Compound & Space group & Theory & Largest atomic moment [μB] & Magnetisation [T] & Lead of parallel spins over the best other order [meV per magnetic atom] \\
\hline
SrMn$_2$O$_4$ & Ama2 & r²SCAN+U & 3.30 & 0.00 & -18 \\